Computed values

At the r²SCAN level, a 2D sheet of CuTeMoO₆ shows an ionization potential of 7.74 eV.

According to r²SCAN, a 2D sheet of HfZrSiGeTe₈ (+1% uniaxial strain along a shortest lattice vector) (remark: doubtful) has an ionization potential of 5.08 eV.

According to HSE06@PBE, a sheet of SnSSe (remark: doubtful) has an ionization potential of 6.55 eV.

According to PBE, a sheet of Sn2GeMgO4 (+1.6% uniaxial strain along a shortest lattice vector) (remark: doubtful) has an ionization potential of 4.57 eV.

At the PBE0@PBE level, a 2D sheet of Bi₃SbSe₂Te₄ (+1.5% biaxial strain in its plane) (remark: doubtful) shows an ionization potential of 6.35 eV.

At the PBE level, a sheet of HfPt3Se8 (+1.6% biaxial strain in its plane) shows an ionization potential of 5.59 eV.

At the HSE06 level, a 2D sheet of zirconium nitride bromide (-1% biaxial strain in its plane) shows an ionization potential of 6.85 eV.

At the LDA level, a 2D sheet of GST124 (+4% uniaxial strain along a shortest lattice vector) (remark: doubtful) shows an ionization potential of 4.90 eV.

According to PBE, a sheet of AsSbSTe2 (+3.2% biaxial strain in its plane) (remark: doubtful) has an ionization potential of 6.03 eV.

At the PBE level, a 2D sheet of molybdenum disulphide shows an ionization potential of 5.95 eV.

According to PBEsol, a 2D sheet of Sc₂P₂SeS₃Te₂ (remark: doubtful) has an ionization potential of 6.08 eV.

At the r²SCAN level, a sheet of Mo2S3Te (+1.5% biaxial strain in its plane) shows an ionization potential of 5.54 eV.

At the WC level, a 2D sheet of arsenic selenide (-2.4% uniaxial strain along a shortest lattice vector) shows an ionization potential of 4.98 eV.

At the PBE level, a 2D sheet of W₂SeTe₃ (+3% uniaxial strain in its plane, at right angles to a shortest lattice vector) (remark: doubtful) shows an ionization potential of 4.68 eV.

According to HSEsol, a 2D sheet of ZrSSe (remark: doubtful) has an ionization potential of 7.25 eV.

At the PBE level, a 2D sheet of MnBi₂Te₄ shows an ionization potential of 4.63 eV.

At the PBE0@PBE level, a 2D sheet of Al₄TeSe₂S (+1% uniaxial strain in its plane, at right angles to a shortest lattice vector) (remark: doubtful) shows an ionization potential of 6.09 eV.

At the WC level, a 2D sheet of In₂GaSe₃ (-0.5% uniaxial strain along a shortest lattice vector) shows an ionization potential of 5.66 eV.

According to PBE, a 2D sheet of WMo₃O₁₂ (-2% biaxial strain in its plane) (remark: doubtful) has an ionization potential of 8.47 eV.

According to PBE, a sheet of GaSe (on the lattice of GaS) has an ionization potential of 5.82 eV.

According to HSE06, a 2D sheet of HfZrSe₄ (+2% uniaxial strain along a shortest lattice vector) has an ionization potential of 5.90 eV.

According to vdW-DF-C09, a 2D sheet of WSSe (+1% uniaxial strain along a shortest lattice vector) has an ionization potential of 5.54 eV.

At the LDA level, a 2D sheet of Si₃H shows an ionization potential of 4.71 eV.

According to LDA+SOC, a 2D sheet of Sn₃Ge₅S₄Se₄ (+1% biaxial strain in its plane) (remark: doubtful) has an ionization potential of 4.91 eV.

According to PBE+D3, a 2D sheet of SrSn₃O₄ (remark: doubtful) has an ionization potential of 4.85 eV.

At the PBE level, a 2D sheet of Tl₂Ga₂SeSTe₂ (remark: doubtful) shows an ionization potential of 5.11 eV.

According to HSE06@PBE, a sheet of WSe2 has an ionization potential of 5.24 eV.

According to PBEsol, a 2D sheet of Ga₃TeS₂ (+3% uniaxial strain in its plane, at right angles to a shortest lattice vector) has an ionization potential of 5.61 eV.

At the PBEsol+D3 level, a 2D sheet of gallium(III) nitride shows an ionization potential of 5.42 eV.

According to LDA, a sheet of Sb2Te3 has an ionization potential of 5.18 eV.

According to SCAN, a 2D sheet of indium monosulfide (on the lattice of InSe) has an ionization potential of 6.39 eV.

At the r²SCAN level, a 2D sheet of Mo₃S₄Se₂ (remark: doubtful) shows an ionization potential of 6.19 eV.